DFT results

Crystal; Symmetry; Case; Functional; Remark; Result
IGZO; P2/m, No. 10; Li_Zn–H_i complex, Ga and Zn ordered in rows, charge 0; r²SCAN; -; "Bader charge of O (one atom 3.6 Å from the defect's centre) -1.30 e; Bader charge of Zn (one atom 3.7 Å from the defect's centre) 1.32 e; Bader charge of O (one atom 3.8 Å from the defect's centre) -1.30 e; Bader charge of Ga (one atom 3.8 Å from the defect's centre) 1.92 e; Bader charge of O (one atom 5.0 Å from the defect's centre) -1.31 e"
second transition state in the aqueous cleavage of the Si-Ge bond of Si(GeH3)(OH)2-GeH3 (a cluster model of SiGe) by F⁻ with NH4⁺; -; "3 further explicit waters, etchant at 1 mol/L, its parts already together, associative path; at this point: Si-Ge breaks"; ωB97M-V/SMD//B3LYP-D4; -; "Si-Ge Wiberg bond order (bond to the leaving group) 0.36; intrinsic atomic orbital charge on the central Si 1.47 e; intrinsic atomic orbital charge on the leaving Ge -0.26 e"
Ag; Fm-3m; Sn on Ag's site; RPBE + defect scattering theory; -; residual resistivity in the dilute limit 4.42 μΩ cm per at.%
parallel bilayer of GaSe-type AlTe on InSe in AbbA CaaC stacking; -; sites lettered from the bottom, anions in capitals, strained to a common lattice; r²SCAN+rVV10; not checked against measurements; "valence band maximum relative to the vacuum above (at 0.19 of the way from Γ to K) -5.450 eV; share of the valence band maximum on layer 1 from the bottom 23 %; share of the valence band maximum on layer 2 from the bottom 77 %; conduction band minimum relative to the vacuum above (at Γ) -4.122 eV; share of the conduction band minimum on layer 1 from the bottom 92 %; share of the conduction band minimum on layer 2 from the bottom 8 %"
Ni2Al3; P-3m1; randomly placed Al atoms on Ni sites, 12.0 per 100 lattice sites, or 30% of the Ni sites; GGA-PBEsol; many defects may have changed form on relaxing; "typical distance from Ni to the nearest Ni 2.77 Å; typical distance from Ni to the nearest Al 2.39 Å; typical distance from Al to the nearest Al 2.62 Å"
O vacancy with added Cl near the amorphous SiO2/amorphous InGaZnO4 interface; -; 2.2 Å into the amorphous InGaZnO4 from interface 1; r²SCAN; "one site in one model; shallow levels aren't counted"; stable charge across the gap of amorphous InGaZnO4 1 e
gaseous WI3⁻; -; quintet, anion of: tungsten triiodide; ωB97X-D3(BJ); -; "Hirshfeld charge on the W atom 0.02 e; least positive Hirshfeld charge on one I atom -0.35 e; most positive Hirshfeld charge on one I atom -0.32 e; Hirshfeld spin population on the W atom 3.47; lowest Hirshfeld spin population on one I atom 0.15; highest Hirshfeld spin population on one I atom 0.19"
Σ49 (853)[-111] symmetric tilt grain boundary in diamond-cubic Si; -; -; r²SCAN; "not checked against measurements; a lower structure may exist; may depend on the cell's size"; "grain boundary energy 0.892 J/m²; excess volume per area 0.10 Å"
isolated system of one neutral carbon atom and one neutral lutetium atom; -; lowest electronic state found, relative to the separate atoms; scalar-relativistic MP2; not checked against measurements; "interaction energy (0.2 Å apart) 6869.4 eV; interaction energy (0.25 Å apart) 4163.2 eV; interaction energy (0.35 Å apart) 1827.3 eV; interaction energy (0.4 Å apart) 1261.8 eV; interaction energy (0.45 Å apart) 891.8 eV; interaction energy (0.5 Å apart) 645.8 eV"
In-Ga-Zn oxide (amorphous, 1:3:6 metal atomic ratio); -; Zn atom (bonded to 4 O at 1.86 to 2.28 Å), defect-free, quenched sample 1; r²SCAN; "such values missed their lab check; a learned potential made the glass"; "quadrupole coupling C_Q of ⁶⁷Zn 44.3 MHz; field-gradient asymmetry η 0.41"
monoclinic (P21/c) Hf0.5Zr0.5O2 with Sn on 37.5% of the cation sites; -; stress-free, one quasi-random Sn12Hf10Zr10O64 cell; r²SCAN+rVV10; the monoclinic phase is strongly distorted; "effective coordination number of O 3.0; mean bond length of O 2.095 Å"
Al–I bond scission in Al(Me-amd)I2* yielding Al(Me-amd)I* + I* on the Al/Co termination of CoAl(110); -; Me-amd: N,N'-dimethylacetamidinate; harmonic transition-state theory on optB88-vdW//rev-vdW-DF2; "the same calculation in rev-vdW-DF2 missed its lab check on barriers; a bond is so stretched that an adsorbate may be little more than its pieces"; log10 of the backward rate constant in s⁻¹ (300 °C, per site at unit coverages) 9.0
In-Ga-Zn oxide (amorphous, 3:1:2 metal atomic ratio); -; "O atom (bonded to 2 Ga and 2 Zn; 3.57 Å from the defect) at an O vacancy holding two H (charge 0; as two H on metals; the missing O was bonded to 2 In, 1 Ga and 1 Zn; nearest metals In at 2.1 Å, In at 2.1 Å, Ga at 2.3 Å, Zn at 2.8 Å and Ga at 3.3 Å)"; LAK on r²SCAN geometries; "such values missed their lab check; a learned potential made the glass; includes a lasting rearrangement of the glass"; quadrupole coupling C_Q of ¹⁷O -3.44 MHz
BBB adsorbed on Al-terminated θ-CuAl2(001); -; -; optB88-vdW//rev-vdW-DF2; the same calculation in rev-vdW-DF2 missed its lab check; formation energy (against BH3(g) and H2(g)) -1.28 eV
bare RuAl(110) surface; -; "C atom (bonded to 2 H, C and Ru; one of 2 alike) of intact adsorbed tricarbonyl(2,3-dimethylbutadiene)ruthenium, coverage 1.00 per nm²"; RPBE ΔSCF on r²SCAN+rVV10 geometries; "its lab check passed, but had no case like this; at best metastable, as a reacted form is lower"; core-level C 1s binding energy (from the Fermi level, calibrated to one measured line) 283.73 eV
Al(C2H5)3F/γ-TiAl(110) (Al-terminated); -; -; rev-vdW-DF2; this method missed its lab check; formation energy (against Al(s), CH4(g), HF(g) and H2(g)) 1.49 eV
dimerized Si(100) (2×1) with one Si-H bond on every dimer atom vs. a-SiO2 with [OH] = 4.1 nm⁻²; -; "initial uptake of tricarbonyl(trimethylenemethane)ruthenium after the inhibitor butylphosphonic acid (100 Pa; a layer with a one-molecule gap in each cell wherever it stays), precursor at 10 Pa"; transition-state theory on rev-vdW-DF2//r²SCAN+rVV10 (no better than guessing on published processes); "this method missed its lab check on sticking probabilities; first steps on ideal surfaces, not a film's selectivity; one patch of a glass that a learned potential made; the limits are for a further step that takes 1 s or no time; the reference surface relaxed to a lower form; the slab has a lower form; this approach missed its lab check on selectivity; uptake on H-terminated Si is rough; uptake on SiO2 may be too high"; "lower limit of log10 of the uptake rate on H-terminated Si over that on SiO2 (350 °C) 0.8; upper limit of log10 of the uptake rate on H-terminated Si over that on SiO2 (350 °C) 1.9"
ordered GeSe0.75S0.25; P-1, No. 2; Cu_Ge, an ordered alloy, on the 2i site with 1 S + 2 Se neighbours at a mean 2.53 Å; HSE; this method missed its lab check; "highest stable charge 0.00 e; lowest stable charge -1 e"
Ga-Zn-O in the amorphous phase (Ga:Zn at. ratio 1:5); -; O atom (bonded to 1 Ga and 2 Zn at 1.79 to 1.96 Å), defect-free, quenched sample 2; r²SCAN; "such values missed their lab check; a learned potential made the glass"; "quadrupole coupling C_Q of ¹⁷O -4.58 MHz; field-gradient asymmetry η 0.85"
isolated system of one neutral chlorine atom and one neutral calcium atom; -; lowest electronic state found, relative to the separate atoms; scalar-relativistic CCSD(T); not checked against measurements; "interaction energy (0.15 Å apart) 11746.8 eV; interaction energy (0.2 Å apart) 6746.9 eV; interaction energy (0.25 Å apart) 4317.8 eV; interaction energy (0.3 Å apart) 2942.9 eV; interaction energy (0.35 Å apart) 2020.1 eV; interaction energy (0.4 Å apart) 1432.5 eV"
aqueous cleavage of the Ge-Si bond of Ge(OSiH3)(SiH3)2-SiH3 (a cluster model of SiGe under its native oxide) by HF; -; 3 further explicit waters, etchant at 1 mol/L, direct path with no adduct; PBE0-D3(BJ)/SMD//B3LYP-D4; "this method missed its lab check; ωB97M-V's barriers for Ge and SiGe are far above those from measured etch rates"; "Gibbs energy barrier at 25 °C (largest rise from the reactants or any minimum reached first) 154.7 kJ/mol; log10 of the Eyring rate per bond in s⁻¹ (25 °C, 1 mol/L of etchant) -14.3"
Ta5Ge3; I4/mcm; r2SCAN structure; r²SCAN+SOC; -; "ballistic conductance per area (across the (001) plane) 0.236 ×10¹⁵ S/m²; ballistic conductance per area (across the (100) plane) 0.157 ×10¹⁵ S/m²; ballistic conductance per area (across the (110) plane) 0.158 ×10¹⁵ S/m²; ballistic conductance per area (across the (101) plane) 0.221 ×10¹⁵ S/m²; ballistic conductance per area (across the (111) plane) 0.210 ×10¹⁵ S/m²"
the Ru vacancy on Ru/Si-terminated Pnma Ru2Si(100); -; ideal cut, lowest-energy termination; RPBE; "the same calculation in r2SCAN missed its lab check on pure metals' adatoms; a lower path may exist; a lower form of the defect may exist; may depend on the cell's size; may include the magnetism of the slab's underside; uses lower magnetic states in which it wasn't relaxed; this ideal face wouldn't be stable in equilibrium"; "migration barrier (across [010]) 2.60 eV; migration barrier counted from the lowest metastable state on its path (across [010]) 2.41 eV"
gaseous MoBr2(CO)2⁺; -; doublet, cation of: dibromodicarbonylmolybdenum; r²SCAN-D4//ωB97X-D3(BJ); -; electronic energy of the quartet relative to the doublet 0.58 eV
α-quartz silica; -; Hf_Si–Va_O complex, net spin 0 μB at charge 0 and 1 μB at charge -1; HISS; "the same atoms are lower as another defect; such values missed their lab check"; "vertical emission energy if radiative (electron capture at charge 0) 0.06 eV; vertical photoionization energy (electron release from charge -1) 2.22 eV; vertical emission energy if radiative (hole capture at charge -1) 6.76 eV; vertical photoionization energy (hole release from charge 0) 8.91 eV"
aqueous reaction in which ethaneperoxoic acid oxidizes Ge(OH)3-H at its Ge–H bond; -; 3 further explicit waters, etchant at 1 mol/L, an alternative to the lowest path found, one-step oxidation; ωB97M-V/SMD//B3LYP-D4; "this method missed its lab check; probably too high, as this functional overestimates saddles with a long O-O bond; ωB97M-V's barriers for Ge and SiGe are far above those from measured etch rates"; Gibbs energy barrier at 25 °C (largest rise from the reactants or any minimum reached first) 147.0 kJ/mol
otherwise Cl-covered Si(001)-2×1; -; "reaction C2H4(g) → C2H4* (addition to dangling bonds; one C atom bonds to each site) at the two atoms of one dimer (bare Ge and bare Ge), 2.36 nm² cell"; r²SCAN+rVV10; not checked against measurements; "adsorption energy before reaction (negative if bound) -1.00 eV; reaction energy (from the separated reactants to the product) -1.77 eV"
non-crystalline HfO2 with 6.7 surface OH groups per square nanometer; -; "reaction O-H* + Hf(MeCp)2Me2 → O-Hf(MeCp)Me2* + MeCpH (Hf(MeCp)2Me2 = dimethylbis(methylcyclopentadienyl)hafnium) at a full inhibitor layer of aniline (bound by aniline + OH* → C6H6N* + H2O; 4.2 per nm²), less one molecule per cell,, 1.19 nm² cell, gas at 10 Pa"; transition-state theory on rev-vdW-DF2//r²SCAN+rVV10; "not checked against measurements; a surface atom is drawn up, over an unknown barrier; an unconfirmed saddle; one patch of a glass that a learned potential made; with estimated vibrations"; "log10 of the net rate per site in s⁻¹, ignoring competing reactions (150 °C) -29.4; log10 of the net rate per site in s⁻¹, ignoring competing reactions (250 °C) -24.3; log10 of the net rate per site in s⁻¹, ignoring competing reactions (350 °C) -20.8"
aqueous conversion of [VO2(H2O)4]⁺ and H4SiO4 into [VO(H3SiO4)(OH)(H2O)3]⁺ and H2O; -; ligand, in any protonation state: silicate; ωB97M-V/SMD//B3LYP-D4 with 12 explicit outer waters plus a DLPNO-CCSD(T) correction found without them; not checked against measurements, and ωB97M-V/SMD's mean absolute error on binding constants is 1.8 log units; log10 of the equilibrium constant at 25 °C -9.2
an intermediate of the gas-phase ligand exchange MoOCl4 + AlH(CH3)2 → MoH(O)Cl3 + Al(CH3)2Cl; -; singlet, with both the old and the new bonds; r²SCAN-D4//ωB97X-D3(BJ) (ωB97X-V for some structures); not checked against measurements; enthalpy at 298 K relative to the separated reactants -104.3 kJ/mol
NH3 on Ru(0001) precovered with 0.25 ML O in hcp sites, (2×2) cell; -; coverage 0.99 per nm², intact; vdW-DF2; -; shortest bond from adsorbate N to surface Ru 2.28 Å
non-crystalline TiO2 with 4.1 surface OH groups per square nanometer; -; "reaction O-[C3H9Si]* + Hf(NMe2)4 → O-Hf(NMe2)3* + [C3H9Si]NMe2 (Hf(NMe2)4 = tetrakis(dimethylamido)hafnium) at a full inhibitor layer of (dimethylamino)trimethylsilane (bound by SiMe3(NMe2) + H* → SiC3H9* + C2H7N; 3.4 per nm²), 1.46 nm² cell, gas at 10 Pa"; transition-state theory on HSE06-D3(BJ)//r²SCAN+rVV10; "not checked against measurements; from a constrained structure, not a true saddle; one patch of a glass that a learned potential made; with estimated vibrations"; "Arrhenius activation energy of the reaction from the adsorbed state (250 °C) 1.57 eV; log10 of the rate constant of the reaction from the adsorbed state in s⁻¹ (250 °C) -5.9; log10 of the reverse rate constant in s⁻¹ (250 °C) 2.5; log10 of the reaction probability per collision (250 °C) -19.2"